Calculated properties

Crystal & Symmetry & System & Method & Remark & Result \\
\hline
tetragonal Ni12AlP3 & No. 123 & -0.8% biaxial strain parallel to (100) & PET-MAD-S 1.6 (machine-learned potential) & - & elastic strain energy 1.243 meV per atom; average in-plane stress (tensile positive) -2.499 GPa \\
trigonal Ru3CuAl2 & No. 156 & - & mBEEF & - & E_f -0.17 eV per atom \\
rhombohedral Mn3GaVSe8 & No. 160 & -1% biaxial strain parallel to (0001) & DFT-PBEsol & doubtful & lattice strain perpendicular to the (0001) planes 0.488 % \\
In3Ga2As5 & P4/mmm & - & DFT-r2SCAN & - & atomic volume 23.3 Å³ per atom \\
cubic LiMnAu2 & No. 225 & all spins aligned parallel & DFT-PBEsol & - & largest local spin magnetic moment μ_spin 3.874 μ_B; density of states N(E) averaged over approximately EF ± 0.4 eV 0.429 states/eV per atom; spin polarisation near the Fermi level -38.05 % \\
triclinic C34H44 & No. 2 & - & HISS & - & theoretical smallest direct gap 2.338 eV \\
Ga2Sc3N5 & C2/m & +2% biaxial strain in the (010) plane & DFT-HSE06 & - & theoretical band gap 2.25 eV \\
monoclinic LiY2RuO6 & No. 12 & pressurized to 20 GPa & DFT-r2SCAN & - & largest local spin magnetic moment μ_spin 1.999 μ_B \\